First-principles data

crystal & system & method & remark & result \\
\hline
α-cristobalite SiO2(101) with 4.9 single silanols per nm² & reaction O-GeH3* + H2O → O-GeH2(OH)* + H2 (co-reactant's ligand exchange; following O-H* + Ge2H6 → O-GeH3* + GeH4; the grafted Ge is bonded to one O of the surface; GeH3 = germyl), 1.63 nm² cell & HSE06-D3(BJ)//r2SCAN+rVV10 & not checked against measurements & adsorption energy E_ads of the reactant (negative = exothermic) -0.69 eV; reaction energy with reactants and products at infinite separation -0.49 eV; reaction energy from isolated reactants to adsorbed products (before desorption) -0.60 eV; volatile by-product desorption energy 0.11 eV \\
Si(100)-2×1 with the dangling bond of every dimer atom saturated by one H & etch step (*Si)2(*SiH)Si• + CH3Cl(g) → (*Si)2(*SiH)SiCl + CH3(g) (the dangling bond taking Cl from CH3Cl), 1.18 nm² surface cell & HSE06-D3(BJ)//r2SCAN+rVV10 with a ωB97M-V cluster correction & not checked against measurements & adsorption energy E_ads before reaction (negative = exothermic) -0.26 eV; ΔE_rxn with reactants and products at infinite separation -0.56 eV; reaction energy from separated reactants to adsorbed products -0.63 eV; desorption energy E_des of the volatile product 0.06 eV \\